the gas-phase dissociative ionization e⁻ + CFCl → CF⁺ + Cl + 2 e⁻ was studied in ωB97M-V//ωB97X-D3(BJ), where its thermochemical reaction threshold ΔE(0 K) equals 12.57 eV.

BFI⁺ formation from gas-phase BF$_2$I (e⁻ + BF$_2$I → BFI⁺ + F + 2e⁻) was studied in r²SCAN-D4//ωB97X-D3(BJ) (remark: not checked against measurements), where its thermochemical reaction threshold ΔE(0 K) equals 14.50 eV.

Within ωB97M-V//ωB97X-D3(BJ), the gas-phase dissociative ionization e⁻ + InMe(dmp) → InMe⁺ + dmp + 2 e⁻ (dmp: 3-dimethylaminopropyl) (remark: not checked against measurements) is found to have a thermochemical reaction threshold ΔE(0 K) of 8.95 eV.

the gas-phase ion-pair formation e⁻ + WHF5 → WF5⁺ + H⁻ + e⁻ was studied in PBE0-D3(BJ)//ωB97X-D3(BJ) (remark: not checked against measurements), where its thermochemical reaction threshold ΔE(0 K) equals 10.39 eV.

Within r²SCAN-D4//ωB97X-D3(BJ), the gas-phase dissociative ionization e⁻ + SiF(NHMe) → Si(NHMe)⁺ + F + 2 e⁻ (remark: not checked against measurements) is found to have a thermochemical reaction threshold ΔE(0 K) of 13.02 eV.

the gas-phase ion-pair formation e⁻ + AlMe(O2CH) → Al(O2CH)⁺ + CH3⁻ + e⁻ was studied in B2GP-PLYP-D3(BJ)//ωB97X-D3(BJ) (remark: not checked against measurements), where its thermochemical reaction threshold ΔE(0 K) equals 10.08 eV.

the process BrF$_3$(g) + e⁻ → BrF$_2$(g) + F⁺(g) + 2e⁻ was studied in ωB97M-V//ωB97X-D3(BJ) (remark: not checked against measurements), where its thermochemical reaction threshold ΔE(0 K) equals 19.76 eV.

Within ωB97M-V//ωB97X-D3(BJ), the gas-phase ion-pair formation e⁻ + InHMe2 → InHMe⁺ + CH3⁻ + e⁻ (remark: not checked against measurements) is found to have a thermochemical reaction threshold ΔE(0 K) of 8.91 eV.

the gas-phase ion-pair formation e⁻ + AlMe2(CH2tBu) → AlMe2⁻ + CH2tBu⁺ (rearranged) + e⁻ was studied in ωB97M-V//ωB97X-D3(BJ) (remark: not checked against measurements), where its thermochemical reaction threshold ΔE(0 K) equals 8.93 eV.

Ti(OH)$_3$⁺ formation from gas-phase TiCl(OH)$_3$ (e⁻ + TiCl(OH)$_3$ → Ti(OH)$_3$⁺ + Cl + 2e⁻) was studied in B2GP-PLYP-D3(BJ)//ωB97X-D3(BJ) (remark: not checked against measurements), where its thermochemical reaction threshold ΔE(0 K) equals 11.54 eV.

the gas-phase dissociative ionization e⁻ + MoMe6 → MoMe5⁺ (rearranged) + CH3 + 2 e⁻ was studied in PBE0-D3(BJ)//ωB97X-D3(BJ) (remark: not checked against measurements), where its thermochemical reaction threshold ΔE(0 K) equals 7.23 eV.

the ionizing electron–GaCl$_2$(NH$_3$) collision in the gas phase that yields the GaCl$_2$ cation, a neutral NH$_3$ fragment and 2 free electrons was studied in r²SCAN-D4//ωB97X-D3(BJ) (remark: not checked against measurements), where its thermochemical reaction threshold ΔE(0 K) equals 9.24 eV.